DFT results

the reaction Ir(MeCp)(chd)* → Ir(chd)* + (MeCp)* on Ir(111) precovered with 3.7 NH per nm² (1.61 nm² cell, chd: 1,3-cyclohexadiene) was studied in r2SCAN+rVV10//rev-vdW-DF2 (remark: the same calculation in rev-vdW-DF2 missed its lab check on clean surfaces' barriers; the search may have missed a lower arrangement of the layer; the clean surface's value is doubtful; DFT didn't follow the whole path; it binds differently on the clean surface), where its ΔE$_a$,app (covered − clean), with gas-phase reference states equals 1.11 eV.